DFT results

With ωB97M-V/SMD//B3LYP-D4, we obtain for H<sub>3</sub>PO<sub>4</sub>-assisted hydrolysis of the Si–O bond in the SiO<sub>2</sub> cluster model SiF<sub>3</sub>-OSi(OH)F<sub>2</sub> in aqueous solution (3 extra explicit H2O, [etchant] = 1 M, associative alternative to the lowest pathway found) (remark: this method missed its lab check; rough, as a constrained structure stands in for a saddle) an effective activation Gibbs energy at 25 °C (maximum rise above the lowest preceding minimum, reactants included) of 51.1 kJ mol⁻¹.

Calculations on the reaction MoCp(CO)2(NO)* → MoCp(CO)2* + NO* on Mo(110) precovered with 11.4 O per nm² (periodic surface cell of 1.75 square nanometres) with rev-vdW-DF2 (remark: this method missed its lab check on clean surfaces' barriers; the layer has a lower arrangement that the search missed; the layer rearranges into a higher form than its reference, and a lower one may exist) yield a saddle-point energy with respect to the gaseous reactant of -2.13 eV and a difference in gas-referenced transition-state energy between the covered and clean surfaces (covered − clean) of 3.49 eV.

With harmonic transition-state theory on r²SCAN+rVV10//rev-vdW-DF2, we obtain for the reaction Co(tmeda)Cl* → CoCl* + tmeda* on Co/Si-terminated CoSi2(110) (tmeda: tetramethylethylenediamine) (remark: the same calculation in rev-vdW-DF2 missed its lab check on barriers; DFT didn't follow the whole path) a log10 k<sub>f</sub>(200 °C) in s⁻¹ of 5.0, a log10 k<sub>f</sub>(300 °C) in s⁻¹ of 6.4, a log10 k<sub>f</sub>(400 °C) in s⁻¹ of 7.3 and a common logarithm of the rate constant of the back reaction in s⁻¹ per site, at 300 °C and unit coverages of 0.1.

With rev-vdW-DF2, we obtain for the reaction Ru(C6H6)(tmm)* → Ru(CH2C(CH)CH2)(C6H6)* + H* on Ru(0001) precovered with 10.1 H per nm² (1.59 nm² cell, tmm: trimethylenemethane) (remark: this method missed its lab check on clean surfaces' barriers; the search may have missed a lower arrangement of the layer; any barrier to entering the layer is left out) a saddle-point energy with respect to the gaseous reactant of -0.88 eV.